Relaxed structures from a DFT study of Ge on Ga's site at the As core of the 30° Shockley partial in GaAs (F-43m)

They can include metastable forms and reference structures, such as a clean host or a free molecule. Learned potentials proposed many of the starting structures, and made any amorphous part.

The defect in the dipole's cell (As288Ga287Ge, net moment 1 μB), relaxed in r2SCAN:
576
Lattice="21.4436 -19.6645 0.9696 20.3312 19.6645 -0.8532 0 0 16.0337" pbc="T T T"
As 12.498 9.412 -0.363
Ga 28.726 10.235 -0.284
As 17.197 6.132 -0.186
As 24.153 6.123 -0.152
Ga 19.518 6.941 -0.152
Ga 26.459 6.94 -0.204
As 19.492 9.395 -0.163
As 26.429 9.391 -0.207
Ga 14.835 10.219 -0.234
Ga 21.809 10.208 -0.156
As 14.857 12.678 -0.205
Ga 17.255 3.678 -0.122
Ga 24.218 3.67 -0.099
As 21.811 12.664 -0.12
Ga 17.191 13.488 -0.131
Ga 24.123 13.481 -0.147
As 24.154 15.937 -0.072
Ga 15.162 0.398 0.047
Ga 22.025 0.399 0.042
As 17.252 15.944 -0.045
Ga 19.584 16.775 -0.017
As 12.9 -0.434 0.097
Ga 26.86 -2.858 0.235
Ga 12.953 -2.891 0.275
As 31.643 -3.586 0.394
Ga 10.725 -6.253 0.473
Ga 31.624 -6.067 0.494
As 10.717 -3.843 0.477
As 8.396 -6.996 0.602
Ga 6.125 -2.899 0.73
Ga 33.999 -2.807 0.862
As 6.211 -0.426 0.903
Ga 3.962 0.396 0.964
As 41.218 -0.425 1.103
Ga 38.93 0.411 1.163
As 4.217 2.884 1.213
As 34.161 -0.366 1.28
Ge 6.584 3.678 1.276
As 6.639 6.145 1.364
Ga 34.489 3.748 1.507
As 34.526 6.189 1.536
Ga 9.021 6.924 1.555
Ga 11.332 10.252 1.616
As 11.429 2.795 1.688
As 32.19 2.995 1.675
As 13.693 6.128 1.72
Ga 29.909 6.999 1.673
As 29.892 9.438 1.695
Ga 13.745 3.669 1.794
Ga 27.679 3.679 1.85
As 27.623 6.135 1.791
Ga 16.022 6.946 1.804
As 16.004 9.403 1.784
As 22.963 9.388 1.844
Ga 18.33 10.214 1.838
Ga 25.272 10.202 1.806
As 25.265 12.653 1.84
As 9.516 -0.606 1.931
As 18.43 2.856 1.905
As 25.382 2.855 1.909
Ga 20.743 3.669 1.917
As 20.681 6.122 1.86
Ga 22.993 6.935 1.853
As 18.343 12.67 1.875
Ga 20.664 13.488 1.895
As 23.219 -0.421 2.044
As 30.042 -0.409 1.953
Ga 25.519 0.402 2.007
As 20.714 15.945 1.979
Ga 23.032 16.775 1.958
As 16.267 -0.415 2.098
Ga 11.703 0.36 2.08
Ga 18.566 0.406 2.059
As 18.732 -16.789 2.211
Ga 21.041 -15.953 2.179
As 21.041 -3.685 2.186
Ga 16.396 -2.867 2.209
Ga 23.353 -2.871 2.189
As 21.102 -13.5 2.253
Ga 16.496 -12.666 2.312
Ga 23.416 -12.677 2.263
As 16.5 -10.217 2.333
As 23.447 -10.224 2.289
Ga 18.807 -9.402 2.29
Ga 25.77 -9.415 2.331
As 18.787 -6.951 2.27
As 25.768 -6.959 2.304
Ga 14.15 -6.147 2.346
Ga 21.098 -6.136 2.255
As 14.102 -3.694 2.29
As 28.052 -3.68 2.282
Ga 30.372 -2.821 2.319
Ga 28.093 -6.135 2.376
Ga 32.168 0.655 2.377
As 30.445 -10.264 2.482
Ga 11.875 -9.432 2.463
As 11.858 -6.991 2.488
As 32.792 -6.937 2.535
Ga 9.548 -2.962 2.461
Ga 7.237 -6.197 2.624
As 7.253 -3.758 2.69
Ga 35.136 -6.151 2.757
As 35.189 -3.693 2.844
Ga 37.546 -2.891 2.938
Ga 7.518 0.363 2.884
As 2.839 -0.416 2.974
Ga 0.552 0.417 3.032
As 37.787 -0.437 3.148
Ga 35.505 0.366 3.245
As 7.763 2.827 3.284
As 35.617 2.855 3.461
Ga 10.183 3.606 3.599
As 10.17 6.083 3.602
Ga 33.378 6.992 3.56
As 12.497 9.409 3.649
Ga 31.084 3.848 3.69
As 31.05 6.262 3.68
Ga 12.506 6.937 3.699
Ga 28.738 10.223 3.722
As 14.929 2.847 3.84
As 28.842 2.861 3.841
As 17.192 6.125 3.824
Ga 26.465 6.947 3.801
As 19.491 9.393 3.844
As 26.433 9.397 3.799
Ga 14.832 10.223 3.776
As 14.848 12.685 3.806
As 21.917 2.852 3.931
Ga 17.252 3.67 3.891
Ga 24.219 3.669 3.907
As 24.16 6.123 3.854
Ga 19.514 6.938 3.857
Ga 21.809 10.209 3.852
As 21.816 12.666 3.888
Ga 17.182 13.489 3.882
Ga 24.13 13.486 3.86
As 24.173 15.946 3.938
Ga 22.058 0.401 4.037
Ga 28.913 0.38 3.978
As 17.235 15.945 3.975
Ga 19.564 16.775 3.996
As 19.764 -0.418 4.054
As 26.628 -0.423 4.054
Ga 15.066 0.399 4.085
As 22.193 -16.783 4.17
Ga 17.578 -15.963 4.232
Ga 24.515 -15.936 4.221
As 17.574 -3.689 4.209
As 24.531 -3.694 4.216
Ga 19.874 -2.869 4.179
As 12.752 -0.438 4.181
As 17.638 -13.504 4.299
As 24.575 -13.488 4.273
Ga 19.945 -12.68 4.266
As 19.963 -10.225 4.291
As 26.955 -10.229 4.345
Ga 15.346 -9.408 4.348
Ga 22.277 -9.407 4.29
As 15.325 -6.961 4.333
As 22.265 -6.955 4.268
Ga 17.628 -6.14 4.275
Ga 24.585 -6.146 4.293
Ga 12.938 -2.887 4.296
Ga 26.848 -2.866 4.251
Ga 26.903 -12.691 4.358
As 13.048 -10.238 4.434
As 29.298 -6.934 4.407
As 31.659 -3.584 4.398
Ga 29.288 -9.406 4.461
Ga 10.682 -6.155 4.496
Ga 31.63 -6.066 4.5
As 10.646 -3.692 4.513
As 8.389 -6.997 4.609
Ga 6.161 -2.907 4.734
Ga 34.039 -2.845 4.854
As 6.343 -0.436 4.888
Ga 32.253 0.65 4.86
Ga 4.046 0.411 4.971
As 41.155 -0.422 5.129
Ga 38.866 0.414 5.202
As 4.234 2.872 5.227
As 34.376 -0.432 5.275
Ga 6.566 3.703 5.293
As 6.645 6.153 5.383
Ga 34.51 3.752 5.484
As 34.535 6.191 5.542
As 32.228 2.974 5.639
Ga 8.991 6.94 5.566
Ga 11.332 10.261 5.626
As 11.374 2.781 5.705
As 13.679 6.111 5.733
Ga 29.904 7.004 5.712
As 29.891 9.439 5.717
Ga 13.72 3.645 5.804
Ga 27.671 3.682 5.828
As 27.618 6.137 5.799
Ga 16.012 6.935 5.812
As 15.998 9.394 5.79
Ga 18.327 10.207 5.845
Ga 25.271 10.197 5.815
As 30.242 -0.351 5.948
As 18.44 2.856 5.912
As 25.376 2.854 5.918
Ga 20.75 3.67 5.925
As 20.684 6.122 5.867
Ga 22.996 6.934 5.858
As 22.962 9.386 5.851
As 25.259 12.647 5.852
As 18.342 12.663 5.88
Ga 20.662 13.484 5.899
Ga 18.601 0.406 6.038
Ga 25.483 0.401 6.044
As 20.711 15.941 5.979
Ga 23.026 16.776 5.959
As 16.315 -0.424 6.056
As 23.195 -0.424 6.069
As 18.719 -16.787 6.221
Ga 21.035 -15.954 6.191
As 21.04 -3.687 6.198
Ga 16.413 -2.876 6.206
Ga 23.35 -2.874 6.2
Ga 11.617 0.366 6.238
As 21.098 -13.498 6.263
Ga 16.502 -12.665 6.318
Ga 23.413 -12.669 6.283
As 16.503 -10.217 6.344
As 23.448 -10.217 6.298
Ga 18.809 -9.402 6.301
Ga 25.776 -9.41 6.343
As 18.788 -6.952 6.283
As 25.777 -6.952 6.311
Ga 14.164 -6.164 6.343
Ga 21.097 -6.138 6.266
As 14.124 -3.713 6.278
As 28.075 -3.66 6.286
Ga 30.401 -2.784 6.318
Ga 11.881 -9.453 6.445
As 11.873 -7.017 6.442
Ga 28.104 -6.12 6.383
As 30.452 -10.252 6.492
As 32.791 -6.93 6.546
Ga 7.232 -6.215 6.637
Ga 9.528 -3.017 6.62
As 7.227 -3.775 6.723
Ga 35.132 -6.145 6.777
As 35.174 -3.687 6.879
As 2.84 -0.42 6.94
Ga 37.525 -2.877 6.959
Ga 0.561 0.42 7.008
Ga 7.34 0.423 6.978
As 9.512 -0.622 7.248
As 37.703 -0.417 7.201
Ga 35.408 0.445 7.334
As 7.757 2.848 7.292
As 35.6 2.902 7.481
Ga 10.151 3.603 7.629
As 10.156 6.084 7.605
Ga 33.374 6.987 7.568
Ga 31.086 3.727 7.677
As 31.07 6.178 7.679
Ga 12.492 6.936 7.706
As 12.496 9.409 7.656
Ga 28.726 10.223 7.733
As 14.945 2.85 7.843
As 28.814 2.884 7.84
As 17.197 6.132 7.831
Ga 26.459 6.936 7.812
As 26.428 9.387 7.809
Ga 14.832 10.216 7.783
As 14.855 12.676 7.811
Ga 28.999 0.44 7.912
As 21.915 2.85 7.943
Ga 17.26 3.68 7.893
Ga 24.22 3.67 7.918
As 24.153 6.122 7.865
Ga 19.519 6.94 7.864
As 19.49 9.394 7.853
Ga 21.808 10.206 7.86
As 21.807 12.661 7.897
Ga 17.187 13.487 7.886
Ga 24.118 13.476 7.87
As 24.138 15.931 7.946
As 26.699 -0.411 8.032
As 17.247 15.942 7.973
Ga 19.575 16.775 8.002
As 12.967 -0.459 8.128
As 19.737 -0.417 8.074
Ga 15.214 0.409 8.057
Ga 22.034 0.398 8.058
As 22.184 -16.783 8.181
Ga 17.579 -15.957 8.247
Ga 24.508 -15.948 8.202
As 17.568 -3.689 8.222
As 24.541 -3.686 8.222
Ga 19.869 -2.868 8.19
As 17.636 -13.5 8.31
As 24.582 -13.494 8.276
Ga 19.945 -12.679 8.277
Ga 26.913 -12.684 8.35
As 19.967 -10.224 8.3
Ga 22.281 -9.404 8.301
As 15.318 -6.964 8.347
As 22.27 -6.951 8.277
Ga 17.622 -6.141 8.287
Ga 24.591 -6.14 8.299
Ga 12.989 -2.922 8.295
Ga 26.86 -2.858 8.251
As 13.034 -10.232 8.446
As 26.951 -10.224 8.361
Ga 15.339 -9.414 8.359
As 29.295 -6.932 8.417
As 31.643 -3.583 8.411
Ga 29.284 -9.403 8.468
Ga 10.734 -6.309 8.486
Ga 31.624 -6.063 8.511
As 10.758 -3.9 8.491
As 8.395 -7.008 8.617
Ga 6.104 -2.905 8.746
Ga 34 -2.805 8.878
As 6.138 -0.429 8.909
Ga 3.899 0.438 8.995
As 41.202 -0.425 9.124
Ga 38.92 0.413 9.181
As 4.219 2.883 9.228
As 34.163 -0.364 9.297
Ga 6.581 3.684 9.296
As 6.639 6.143 9.389
Ga 34.491 3.747 9.526
As 34.526 6.188 9.556
Ga 8.984 6.938 9.571
Ga 11.331 10.259 9.632
As 11.427 2.809 9.693
As 32.191 2.995 9.693
As 13.692 6.131 9.735
Ga 29.909 6.995 9.69
As 29.893 9.433 9.713
As 9.588 -0.627 9.793
Ga 13.746 3.674 9.809
As 27.623 6.133 9.808
Ga 16.021 6.947 9.82
As 16.003 9.403 9.8
Ga 25.274 10.202 9.823
As 18.434 2.857 9.922
As 25.383 2.854 9.926
Ga 20.746 3.671 9.934
Ga 27.68 3.678 9.867
As 20.683 6.123 9.877
Ga 22.995 6.936 9.869
As 22.964 9.389 9.86
Ga 18.329 10.213 9.855
As 18.34 12.669 9.892
As 25.267 12.653 9.855
Ga 20.661 13.485 9.912
As 30.042 -0.408 9.971
Ga 25.52 0.402 10.025
As 20.706 15.941 9.996
Ga 23.021 16.771 9.977
As 16.298 -0.417 10.108
As 23.221 -0.422 10.064
Ga 11.776 0.391 10.063
Ga 18.588 0.408 10.073
As 18.724 -16.788 10.229
Ga 21.032 -15.954 10.198
As 21.044 -3.685 10.205
Ga 16.414 -2.871 10.225
Ga 23.356 -2.872 10.207
As 21.101 -13.499 10.271
Ga 16.496 -12.668 10.331
Ga 23.418 -12.677 10.282
As 23.447 -10.223 10.307
Ga 18.809 -9.404 10.308
As 18.79 -6.953 10.29
As 25.767 -6.954 10.323
Ga 21.1 -6.136 10.273
As 14.125 -3.71 10.31
As 28.052 -3.677 10.3
Ga 30.372 -2.819 10.337
As 16.502 -10.219 10.353
Ga 25.77 -9.408 10.352
Ga 14.161 -6.162 10.361
Ga 28.092 -6.132 10.394
Ga 9.565 -3.018 10.426
Ga 32.169 0.655 10.395
As 30.45 -10.252 10.498
Ga 11.881 -9.45 10.48
As 11.871 -7.013 10.504
As 32.794 -6.931 10.551
Ga 7.24 -6.2 10.638
As 7.255 -3.755 10.695
Ga 35.137 -6.147 10.774
Ga 7.502 0.399 10.794
As 35.19 -3.691 10.861
Ga 37.545 -2.889 10.957
As 2.81 -0.427 10.992
Ga 0.533 0.42 11.053
As 37.786 -0.436 11.17
Ga 35.504 0.366 11.266
As 7.806 2.821 11.293
As 35.617 2.855 11.482
Ga 10.18 3.598 11.623
As 10.168 6.081 11.602
Ga 33.378 6.993 11.581
Ga 31.085 3.848 11.708
As 31.05 6.262 11.699
Ga 12.499 6.938 11.712
As 12.498 9.411 11.663
Ga 28.738 10.226 11.738
As 17.195 6.128 11.84
Ga 26.466 6.948 11.818
As 26.434 9.399 11.816
Ga 14.832 10.224 11.792
As 14.849 12.686 11.823
As 14.93 2.855 11.856
As 21.917 2.853 11.948
As 28.842 2.861 11.859
Ga 17.254 3.674 11.907
Ga 24.219 3.67 11.924
As 24.161 6.124 11.871
Ga 19.516 6.94 11.874
As 19.493 9.395 11.861
Ga 21.811 10.21 11.869
As 21.819 12.667 11.903
Ga 17.182 13.49 11.9
Ga 24.133 13.486 11.877
As 24.179 15.945 11.947
Ga 28.913 0.381 11.997
As 17.235 15.945 11.993
Ga 19.564 16.774 12.016
As 12.791 -0.438 12.149
As 19.764 -0.416 12.079
As 26.628 -0.422 12.073
Ga 15.091 0.407 12.078
Ga 22.058 0.401 12.057
As 22.179 -16.783 12.192
Ga 24.505 -15.948 12.199
As 17.576 -3.688 12.232
As 24.531 -3.693 12.237
Ga 19.876 -2.867 12.199
Ga 17.578 -15.962 12.253
As 17.637 -13.504 12.319
As 24.581 -13.495 12.286
Ga 19.944 -12.681 12.283
Ga 26.912 -12.682 12.344
As 19.963 -10.225 12.311
Ga 22.277 -9.406 12.307
As 22.265 -6.954 12.288
Ga 17.628 -6.139 12.294
Ga 24.585 -6.145 12.313
Ga 12.946 -2.891 12.299
Ga 26.848 -2.866 12.269
As 26.951 -10.222 12.368
Ga 15.347 -9.408 12.368
As 15.326 -6.961 12.357
As 29.299 -6.931 12.424
As 31.659 -3.582 12.416
As 13.048 -10.237 12.459
Ga 29.286 -9.403 12.474
Ga 10.687 -6.158 12.493
Ga 31.63 -6.064 12.516
As 10.655 -3.694 12.496
As 8.392 -6.992 12.625
Ga 6.167 -2.901 12.747
As 6.377 -0.432 12.844
Ga 34.039 -2.844 12.872
Ga 4.067 0.406 12.948
Ga 32.253 0.65 12.879
As 41.153 -0.424 13.154
Ga 38.865 0.414 13.225
As 4.242 2.867 13.214
As 34.376 -0.432 13.295
Ga 6.581 3.679 13.275
As 6.653 6.137 13.375
Ga 34.51 3.753 13.504
As 34.534 6.193 13.563
Ga 8.996 6.934 13.568
Ga 11.333 10.26 13.639
As 11.391 2.802 13.711
As 32.228 2.975 13.657
As 13.687 6.123 13.745
Ga 29.903 7.009 13.729
As 29.89 9.445 13.735
Ga 13.727 3.661 13.827
Ga 27.671 3.684 13.845
As 27.618 6.14 13.817
Ga 16.018 6.942 13.828
As 16.003 9.4 13.806
Ga 25.273 10.201 13.833
As 18.437 2.857 13.929
As 25.375 2.855 13.935
Ga 20.748 3.67 13.942
As 20.684 6.123 13.884
Ga 22.996 6.935 13.875
As 22.964 9.388 13.868
Ga 18.33 10.211 13.862
As 18.346 12.667 13.897
As 25.264 12.651 13.868
Ga 20.667 13.487 13.916
As 30.242 -0.352 13.966
As 20.722 15.944 13.995
Ga 23.041 16.776 13.973
As 16.295 -0.417 14.078
As 23.193 -0.423 14.09
Ga 11.604 0.375 14.144
Ga 18.586 0.407 14.058
Ga 25.482 0.402 14.063
As 18.72 -16.787 14.244
Ga 21.036 -15.955 14.21
As 21.038 -3.685 14.219
Ga 16.402 -2.869 14.222
Ga 23.349 -2.873 14.219
As 21.098 -13.5 14.281
Ga 16.501 -12.663 14.337
Ga 23.412 -12.671 14.282
As 23.448 -10.218 14.315
Ga 18.808 -9.401 14.319
As 25.777 -6.952 14.332
As 18.785 -6.95 14.303
Ga 21.095 -6.137 14.285
As 14.11 -3.7 14.301
As 28.075 -3.66 14.305
Ga 30.401 -2.784 14.335
As 16.502 -10.215 14.365
Ga 25.776 -9.41 14.36
Ga 14.156 -6.152 14.36
Ga 28.104 -6.121 14.4
As 30.454 -10.256 14.504
Ga 11.876 -9.434 14.464
As 11.862 -6.994 14.464
As 32.791 -6.931 14.562
Ga 9.533 -2.964 14.582
Ga 7.236 -6.201 14.654
As 7.24 -3.763 14.731
Ga 35.132 -6.146 14.794
As 35.175 -3.688 14.896
As 2.874 -0.416 14.94
Ga 37.526 -2.878 14.977
Ga 0.584 0.415 15.02
Ga 7.397 0.38 14.957
As 9.58 -0.593 15.056
As 37.703 -0.418 15.222
As 7.777 2.845 15.316
Ga 35.409 0.444 15.353
As 35.601 2.901 15.5
As 10.17 6.083 15.612
Ga 33.371 6.996 15.586
Ga 10.193 3.606 15.664
Ga 31.085 3.73 15.693
As 31.07 6.182 15.696
Ga 12.505 6.941 15.721
Ga 28.999 0.441 15.929
As 14.942 2.848 15.862
As 28.813 2.885 15.857
As 26.699 -0.41 16.048
As 21.913 2.851 15.96
As 19.724 -0.415 16.094
As 22.201 -16.787 16.201
Ga 24.524 -15.943 16.177
As 17.556 -3.683 16.24
As 24.541 -3.686 16.241
Ga 19.86 -2.866 16.208
Ga 17.579 -15.957 16.267
As 17.637 -13.5 16.328
As 24.577 -13.495 16.285
Ga 19.945 -12.678 16.293
Ga 26.906 -12.701 16.321
As 19.966 -10.223 16.318
Ga 22.28 -9.405 16.315
As 22.27 -6.952 16.294
Ga 17.614 -6.135 16.304
Ga 24.59 -6.14 16.317
As 26.955 -10.238 16.379
Ga 15.335 -9.406 16.377
As 15.309 -6.955 16.366
As 29.295 -6.938 16.434
As 13.029 -10.221 16.464
Ga 29.287 -9.411 16.479
